Simulation summary

Compound & Symmetry & System & Method & Remark & Valence band maximum below the vacuum level [eV] \\
\hline
CoVO$_{4}$ & C2/m & (001) slab, 11.8 Å slab & r²SCAN & - & 6.22 \\
Cs$_{2}$LaAgI$_{6}$ & - & (10-10) film, ~7 Å thick, outermost I replaced by Cl & HSEsol & - & 5.80 \\
MgZn$_{2}$N$_{2}$ & P$\bar{3}$m1 & (10$\bar{1}$1) slab, 10.2 Å slab & HSEsol & - & 4.27 \\
RaZnPF & P4/nmm & (101) surface, 7.6 Å film & HSEsol+SOC & - & 4.50 \\
ScBi3O6 & P21/c & (010) surface, 6.2 Å film & LDA & - & 5.82 \\
NaPSe3 & C2/m & (110) surface, 12.0 Å film & PBEsol & - & 5.31 \\
ordered Mg$_{0.5}$Cd$_{0.5}$Se & R$\bar{3}$m & (11$\bar{2}$0) slab, 7.9 Å slab & r²SCAN & - & 5.31 \\
ZrSnS4 & P21 & (100) surface, 12.5 Å film & HSE12 & - & 7.34 \\
RbSrCl2Br & P4/mbm & (100) surface, 3.8 Å film & sX-LDA & - & 7.06 \\
Cd$_{2}$ZnS$_{3}$ & Pmn2$_{1}$ & (100) slab, 8.0 Å slab & r2SCAN+D4 & - & 6.31 \\
ordered CdSe$_{0.2}$Te$_{0.8}$ & I$\bar{4}$m2 & (100) slab, 4.5 Å slab & PBEsol & - & 5.37 \\
InBr2 & Pnna & (001) surface, 15.5 Å film & r²SCAN & - & 6.71 \\
BaTaRhO6 & P312 & (11-20) surface, 7.9 Å film & LDA & - & 5.96 \\
CdZn$_{2}$S$_{3}$ & P31m & (10$\bar{1}$0) slab, 17.5 Å slab & r²SCAN & - & 6.17 \\
LaYO$_{3}$ & R$\bar{3}$ & (10$\bar{1}$1) slab, 9.8 Å slab & PBEsol & - & 4.11 \\
GeSi5 & P2/c & (001) surface, 16.4 Å film, hydrogen-capped & SG4 & doubtful: the cell's symmetry or starting geometry may have kept it from a lower structure & 4.64 \\